Calculated properties

Formula & System & Method & Remark & Energy of solution from the gas phase (negative if energetically favourable) [eV] & ZPE term in the dissolution energy [eV] \\
\hline
Si40C44H60 model of a-SiC:H at 42 at% H & one H2O molecule, lowest-energy site in one cell, centered 2.94 Å from the nearest atom of the pristine glass, shortest H–H contact 2.05 Å & r2SCAN+rVV10 & not checked against measurements; the glass is a bond-switching model & -0.48 & 0.04 \\